Computed values

Formula; Symmetry; Functional; Remark; Energy of mixing ΔE_mix (reference states: SrB₂PbS₆ and SrB₂SnS₆, both in space group R-3) [meV per atom]
Sr₂B₄SnPbS₁₂; #2; BEEF-vdW; doubtful: it includes the strain energy of another functional's geometry; 0.074